PBEsol gives the band of the Si-O stretch of O bonded to Hf and Si (mixed with the Hf-O stretch of O bonded to Hf and Si; one mode per cell) at the reacting site after the step O-HfBr3* + H → O-HfBr2* + HBr (earlier: HfBr4 binds at O-H and loses Br as HBr) on α-cristobalite SiO2(101) with 4.9 single silanols per nm² (1.6 nm² cell) (remark: such values missed their lab check in r2SCAN+rVV10; the product may have lower forms) a harmonic vibrational wavenumber ν̃ of 1010 cm⁻¹.
HSE06 (partly with r2SCAN force constants) + T-matrix and Boltzmann transport predicts that Co on the C site (CoC) in 3C-silicon carbide (spin-1/2 defect with net charge +2, off-site Co in a vacancy-interstitial-type geometry, free-carrier scattering omitted) (remark: the same calculation in r2SCAN missed its lab check on dopants that give free carriers; the defect's scattering is probably a little low; leaves out scattering by the defect's spin or reorientation; may not be converged in the phonon mesh; rough, as it's largely extrapolated to long waves; from a small supercell, whose images affect the defect strongly; rough, as a distortion around the defect is nearly unstable) has a lattice thermal conductivity κ_L (300 K, 1e21 defects/cm³) of 43.7 W/m-K.
r2SCAN+rVV10//rev-vdW-DF2 predicts that the reaction Mo(CH2CHCH2)Cp(CO)2* + O* → Mo(CH2CHCH)Cp(CO)2* + OH* on Mo(110) precovered with 4.6 O per nm² (1.75 nm² cell) (remark: the same calculation in rev-vdW-DF2 missed its lab check on clean surfaces' barriers) has an activation energy E_a (reference: reactants adsorbed separately) of 1.63 eV.
r2SCAN predicts that an O atom (bonded to 2 In and 2 Zn; 2.78 Å from the defect) at an O vacancy holding two H (charge +2; as one H on metal and a hydroxyl; the missing O was bonded to 3 In and 1 Zn; nearest metals In at 2.2 Å, In at 2.4 Å, Zn at 2.5 Å, In at 3.1 Å and In at 3.2 Å) in amorphous In-Ga-Zn oxide (In:Ga:Zn = 1:3:6) (remark: such values missed their lab check; a learned potential made the glass) has a ¹⁷O quadrupolar coupling constant C_Q of 3.12 MHz and an asymmetry η_Q of the quadrupole coupling tensor of 0.17.